Relaxed structures from a DFT study of SiH3Br adsorbed on Si-terminated HfSi(210) (axes b < c < a)

They can include metastable forms and reference structures, such as a clean host or a free molecule. Learned potentials proposed many of the starting structures, and made any amorphous part.

A slab (BrH3Hf24Si25), relaxed in rev-vdW-DF2 with the first 20 atoms held:
53
Lattice="11.48 0 0 -4.7718 9.3161 0 0 0 22.5" pbc="T T F"
Si 0.788 1.233 6
Si 4.815 4.577 6
Si -1.598 5.891 6
Si 2.429 9.235 6
Hf 9.566 1.217 6.156
Hf 3.223 2.393 6.156
Hf 7.18 5.875 6.156
Hf 0.837 7.051 6.156
Hf 6.514 2.595 6.669
Hf 0.172 3.771 6.669
Hf 4.129 7.253 6.669
Hf -2.214 8.428 6.669
Si 4.923 0.411 6.825
Si 8.95 3.754 6.825
Si 2.537 5.069 6.825
Si 6.564 8.412 6.825
Si 2.329 3.303 8.543
Si 7.395 4.618 8.543
Si -0.057 7.961 8.543
Si 5.009 9.276 8.543
Hf 0.745 1.109 8.747
Hf 4.676 4.612 8.77
Hf -1.645 5.77 8.753
Hf 2.3 9.267 8.761
Hf 4.033 1.346 9.229
Hf 9.178 2.492 9.248
Hf 1.65 6.001 9.236
Hf 6.786 7.138 9.235
Si -2.31 8.423 9.342
Si 6.455 2.526 9.352
Si 0.081 3.77 9.351
Si 4.073 7.181 9.409
Hf 7.38 4.538 11.189
Hf -0.151 8.011 11.168
Hf 4.989 9.205 11.186
Si -0.167 2.084 11.291
Si 4.984 3.285 11.312
Hf 2.236 3.37 11.267
Si -2.534 6.752 11.33
Si 2.576 7.984 11.35
Hf 1.597 0.098 11.623
Hf 6.755 1.239 11.624
Hf -0.821 4.748 11.619
Hf 4.333 5.877 11.834
Si 4.026 1.173 12.032
Si 1.502 5.932 12.007
Si 6.69 7.237 12.015
Si 9.046 2.544 12.069
H 1.873 3.038 13.188
Si 2.868 4.144 13.829
Br 4.492 6.154 14.46
H 3.787 3.244 14.594
H 1.884 4.759 14.768

A slab (BrH3Hf24Si25), relaxed in rev-vdW-DF2 with the first 20 atoms held:
53
Lattice="11.48 0 0 -4.7718 9.3161 0 0 0 22.5" pbc="T T F"
Si 0.788 1.233 6
Si 4.815 4.577 6
Si -1.598 5.891 6
Si 2.429 9.235 6
Hf 9.566 1.217 6.156
Hf 3.223 2.393 6.156
Hf 7.18 5.875 6.156
Hf 0.837 7.051 6.156
Hf 6.514 2.595 6.669
Hf 0.172 3.771 6.669
Hf 4.129 7.253 6.669
Hf -2.214 8.428 6.669
Si 4.923 0.411 6.825
Si 8.95 3.754 6.825
Si 2.537 5.069 6.825
Si 6.564 8.412 6.825
Si 2.329 3.303 8.543
Si 7.395 4.618 8.543
Si -0.057 7.961 8.543
Si 5.009 9.276 8.543
Hf 4.691 4.602 8.75
Hf 2.306 9.29 8.733
Hf 0.738 1.106 8.759
Hf -1.65 5.77 8.755
Hf 9.169 2.489 9.242
Hf 1.64 5.988 9.214
Hf 4.032 1.341 9.25
Si 0.067 3.758 9.341
Hf 6.793 7.137 9.274
Si 6.455 2.521 9.416
Si 4.066 7.174 9.368
Si -2.313 8.417 9.351
Hf 2.242 3.363 11.178
Hf 7.364 4.549 11.196
Hf -0.162 8.008 11.176
Si 2.514 7.973 11.176
Hf 4.998 9.181 11.222
Si -0.142 2.104 11.314
Si -2.504 6.734 11.346
Si 4.953 3.329 11.384
Hf 1.587 0.089 11.626
Hf -0.789 4.744 11.625
Hf 4.348 5.95 11.709
Hf 6.742 1.202 11.814
Si 9.042 2.595 12.011
Si 1.579 5.885 12.028
Si 3.966 1.211 12.072
Si 6.713 7.167 12.08
H 9.827 0.211 13.151
H 3.854 6.541 13.602
Si 4.568 8.018 13.569
Br 2.451 9.279 14.318
H 5.216 7.976 14.909

A slab (BrH3Hf24Si25), relaxed in rev-vdW-DF2 with the first 20 atoms held:
53
Lattice="11.48 0 0 -4.7718 9.3161 0 0 0 22.5" pbc="T T F"
Si 0.788 1.233 6
Si 4.815 4.577 6
Si -1.598 5.891 6
Si 2.429 9.235 6
Hf 9.566 1.217 6.156
Hf 3.223 2.393 6.156
Hf 7.18 5.875 6.156
Hf 0.837 7.051 6.156
Hf 6.514 2.595 6.669
Hf 0.172 3.771 6.669
Hf 4.129 7.253 6.669
Hf -2.214 8.428 6.669
Si 4.923 0.411 6.825
Si 8.95 3.754 6.825
Si 2.537 5.069 6.825
Si 6.564 8.412 6.825
Si 2.329 3.303 8.543
Si 7.395 4.618 8.543
Si -0.057 7.961 8.543
Si 5.009 9.276 8.543
Hf 2.303 9.266 8.744
Hf 0.745 1.109 8.768
Hf 4.68 4.601 8.76
Hf -1.646 5.77 8.768
Hf 4.026 1.34 9.242
Hf 9.183 2.487 9.238
Hf 1.638 6.008 9.229
Hf 6.792 7.141 9.231
Si 6.456 2.517 9.345
Si 4.067 7.175 9.35
Si 0.086 3.762 9.359
Si -2.312 8.424 9.405
Hf 7.389 4.524 11.182
Hf -0.13 7.976 11.175
Hf 5.006 9.177 11.184
Si -0.16 2.071 11.315
Hf 2.245 3.316 11.266
Si 4.985 3.307 11.346
Si -2.522 6.727 11.348
Si 2.584 7.984 11.342
Hf 6.791 1.245 11.611
Hf -0.787 4.751 11.636
Hf 4.363 5.896 11.622
Hf 1.615 0.102 11.827
Si 4.115 1.148 11.995
Si 1.594 5.899 12.022
Si 6.652 7.149 12.004
Si 9.072 2.54 12.066
H 2.458 3.713 13.188
Si 2.085 2.272 13.815
Br -3.241 9.07 14.458
H 0.857 2.655 14.581
H 3.25 2.198 14.746

A slab (BrH3Hf24Si25), relaxed in rev-vdW-DF2 with the first 20 atoms held:
53
Lattice="11.48 0 0 -4.7718 9.3161 0 0 0 22.5" pbc="T T F"
Si 0.788 1.233 6
Si 4.815 4.577 6
Si -1.598 5.891 6
Si 2.429 9.235 6
Hf 9.566 1.217 6.156
Hf 3.223 2.393 6.156
Hf 7.18 5.875 6.156
Hf 0.837 7.051 6.156
Hf 6.514 2.595 6.669
Hf 0.172 3.771 6.669
Hf 4.129 7.253 6.669
Hf -2.214 8.428 6.669
Si 4.923 0.411 6.825
Si 8.95 3.754 6.825
Si 2.537 5.069 6.825
Si 6.564 8.412 6.825
Si 2.329 3.303 8.543
Si 7.395 4.618 8.543
Si -0.057 7.961 8.543
Si 5.009 9.276 8.543
Hf 0.749 1.1 8.749
Hf 4.694 4.613 8.747
Hf -1.638 5.765 8.764
Hf 2.301 9.265 8.756
Hf 4.028 1.349 9.23
Hf 9.191 2.482 9.239
Hf 6.794 7.145 9.226
Si 6.464 2.519 9.345
Hf 1.631 5.996 9.267
Si 0.086 3.745 9.355
Si 4.058 7.178 9.355
Si -2.301 8.429 9.417
Hf 2.276 3.29 11.177
Hf 7.407 4.521 11.178
Hf -0.138 8.005 11.241
Hf 5.005 9.175 11.184
Si -0.139 2.069 11.303
Si 4.989 3.321 11.322
Si -2.523 6.732 11.303
Si 2.602 7.987 11.351
Hf 6.776 1.248 11.616
Hf 4.42 5.898 11.608
Hf -0.789 4.741 11.666
Hf 1.594 0.099 11.899
Si 4.046 1.238 12.021
Si 1.743 5.77 12.037
Si 6.681 7.155 12.013
Si 9.069 2.528 12.066
H -0.403 8.034 13.308
Si 0.144 6.568 13.571
H -0.926 5.416 13.692
Br 1.465 0.171 14.437
H 0.636 6.661 14.973

A slab (BrH3Hf24Si25), relaxed in rev-vdW-DF2 with the first 20 atoms held:
53
Lattice="11.48 0 0 -4.7718 9.3161 0 0 0 22.5" pbc="T T F"
Si 0.788 1.233 6
Si 4.815 4.577 6
Si -1.598 5.891 6
Si 2.429 9.235 6
Hf 9.566 1.217 6.156
Hf 3.223 2.393 6.156
Hf 7.18 5.875 6.156
Hf 0.837 7.051 6.156
Hf 6.514 2.595 6.669
Hf 0.172 3.771 6.669
Hf 4.129 7.253 6.669
Hf -2.214 8.428 6.669
Si 4.923 0.411 6.825
Si 8.95 3.754 6.825
Si 2.537 5.069 6.825
Si 6.564 8.412 6.825
Si 2.329 3.303 8.543
Si 7.395 4.618 8.543
Si -0.057 7.961 8.543
Si 5.009 9.276 8.543
Hf 0.743 1.109 8.758
Hf 4.677 4.608 8.758
Hf -1.649 5.767 8.76
Hf 2.298 9.269 8.754
Hf 4.028 1.34 9.224
Hf 1.652 6.002 9.235
Hf 9.179 2.491 9.252
Hf 6.787 7.143 9.251
Si 6.452 2.523 9.352
Si 0.083 3.767 9.358
Si 4.067 7.194 9.368
Si -2.31 8.418 9.35
Hf 7.371 4.528 11.19
Hf -0.151 8.006 11.171
Hf 4.988 9.198 11.192
Si -0.154 2.081 11.331
Si 4.975 3.289 11.302
Hf 2.247 3.364 11.274
Si -2.542 6.74 11.35
Si 2.576 7.989 11.355
Hf 1.594 0.087 11.634
Hf 6.745 1.242 11.632
Hf -0.809 4.747 11.634
Hf 4.352 5.872 11.688
Si 4.015 1.163 12.023
Si 1.534 5.92 12.009
Si 9.046 2.542 12.066
Si 6.657 7.211 12.065
H 2.137 3.197 13.263
Si 3.142 4.399 13.729
H 4.252 5.611 13.652
H 2.261 5.015 14.76
Br 4.518 3.077 15.03
